- Ca<sub>3</sub>Sr<sub>2</sub>Ba<sub>4</sub>(010) in C2/m, film thickness 7.0 Å: HISS (remark: doubtful: it includes the strain energy of another functional's geometry) surface formation energy 0.34 J/m²
- Fe<sub>3</sub>Zr<sub>2</sub>Si(10-10) in P6<sub>3</sub>/mmc, film thickness 12.8 Å: HISS (remark: doubtful: it includes the strain energy of another functional's geometry) surface formation energy 1.95 J/m²
- In<sub>2</sub>PdZr(110) in P4/mmm, film thickness 4.5 Å: r2SCAN+D3(BJ) surface formation energy 1.44 J/m²
- Pt<sub>2</sub>Ru<sub>5</sub>(010) in Immm, film thickness 5.7 Å: PET-MAD-S 1.6 (machine-learned potential) surface formation energy 2.88 J/m²
- Sc<sub>5</sub>Sb<sub>4</sub>S(110) in I4/mmm, film thickness 5.7 Å: PET-MAD-S 1.6 (machine-learned potential) surface formation energy 0.49 J/m²
- Pt<sub>4</sub>Ta<sub>3</sub>(110) in I4/mmm, film thickness 9.5 Å: PET-OMAD-S (machine-learned potential) surface formation energy 2.04 J/m²
- YGeBi(001) in Cmcm, film thickness 10.4 Å: HISS (remark: doubtful: it includes the strain energy of another functional's geometry) surface formation energy 0.74 J/m²
- SrZrSe3 in Pnma, (010) surface, 7.9 Å film: r2SCAN surface formation energy 0.57 J/m²
- Cu<sub>2</sub>NiSr(11-20) in R-3m, film thickness 6.2 Å: r2SCAN surface formation energy 1.22 J/m²
- Ni<sub>2</sub>WTiSi<sub>2</sub>(010) in P2<sub>1</sub>/m, film thickness 9.0 Å: PBEsol surface formation energy 2.86 J/m²
- NiSrAs<sub>2</sub>(100) in Cmcm, film thickness 8.7 Å: vdW-DF (remark: doubtful: it includes the strain energy of another functional's geometry) surface formation energy 0.89 J/m²
- Co<sub>2</sub>NbScSb<sub>2</sub>(100) in Pmn2<sub>1</sub>, film thickness 10.5 Å: PET-OMat-S (machine-learned potential) surface formation energy 1.55 J/m²
- Nb<sub>2</sub>Hf<sub>2</sub>CN<sub>3</sub>(110) in P2/m, film thickness 8.0 Å: PET-OMat-S (machine-learned potential) surface formation energy 1.64 J/m²
- SrFeO6I in P312, (11-20) surface, 7.8 Å film: HSE06 (remark: not the ground state; doubtful: two programs disagree under PBEsol) surface formation energy 1.39 J/m²
- Bi<sub>2</sub>PdY<sub>6</sub>(10-10) in P-62m, film thickness 14.5 Å: PBEsol surface formation energy 0.96 J/m²
- Nb<sub>2</sub>TiN<sub>3</sub>(11-20) in P-6m2, film thickness 5.8 Å: r2SCAN surface formation energy 2.89 J/m²
- Ba3CaMg in Cmcm, (001) surface, 6.2 Å film: r2SCAN+SOC surface formation energy 0.32 J/m²
- In<sub>2</sub>La<sub>6</sub>Sb(10-10) in P-62m, film thickness 22.6 Å: LDA (remark: doubtful: it includes the strain energy of another functional's geometry) surface formation energy 0.98 J/m²
- SrAl2H2 in P-3m1, (11-20) surface, 9.0 Å film: PET-MAD-S 1.6 (machine-learned potential) surface formation energy 1.02 J/m²
- ZnCuBa<sub>2</sub>(11-20) in R3m, film thickness 8.9 Å: MACE-MPA-0 (machine-learned potential) surface formation energy 0.38 J/m²
- Fe<sub>2</sub>HfGe(110) in Fm-3m, film thickness 12.5 Å: MACE-MPA-0 (machine-learned potential) surface formation energy 1.76 J/m²
- SrPtGa in P-6m2, (11-20) surface, 10.8 Å film: optB88-vdW (remark: doubtful: it includes the strain energy of another functional's geometry) surface formation energy 0.95 J/m²
- Pt<sub>2</sub>Ta(001) in I4/mmm, film thickness 4.2 Å: r2SCAN+SOC surface formation energy 2.52 J/m²
- YbB6 in Pm-3m, (110) surface, 14.5 Å film: HSE06 (remark: doubtful: it includes the strain energy of another functional's geometry) surface formation energy 3.36 J/m²
- W<sub>3</sub>V(110) in Fm-3m, film thickness 6.6 Å: LDA surface formation energy 3.91 J/m²
- Ni<sub>5</sub>As(110) in C2/m, film thickness 4.1 Å: PBEsol surface formation energy 1.83 J/m²
- Al<sub>5</sub>Sc<sub>4</sub>Mg(110) in P4/mmm, film thickness 6.7 Å: HSE06 (remark: doubtful: it includes the strain energy of another functional's geometry) surface formation energy 1.19 J/m²
- Y6Rh5Ga in Immm, (001) surface, 14.5 Å film: HISS (remark: doubtful: it includes the strain energy of another functional's geometry) surface formation energy 1.29 J/m²
- rhombohedral NdOF(0001), film thickness 6.5 Å: r2SCAN+SOC (remark: doubtful: it includes the strain energy of another functional's geometry) surface formation energy 0.91 J/m²
- Hf<sub>2</sub>S<sub>3</sub>(010) in C2/m, film thickness 21.2 Å: PBEsol surface formation energy 0.78 J/m²
- VRb<sub>2</sub>F<sub>2</sub>Cl<sub>4</sub>(110) in C2/m, film thickness 11.2 Å: HSE06 surface formation energy 0.06 J/m²
- NiCo<sub>5</sub>Mn<sub>6</sub>(001) in Immm, film thickness 18.0 Å: SevenNet-0 (machine-learned potential) surface formation energy 1.34 J/m²